Calculated properties

[harmonic transition-state theory on RPBE//rev-vdW-DF2] reaction RuO(dmpd)* → RuO* + dmpd* on Ru(10-11), dmpd: 2,4-dimethylpentadienyl: log10(k_1/s⁻¹), forward step, T = 200 °C = 6.0, log10(k_1/s⁻¹), forward step, T = 300 °C = 7.3, log10(k_1/s⁻¹), forward step, T = 400 °C = 8.1, 300 °C reverse rate constant per site at unit coverages, log10(k/s⁻¹) = 6.5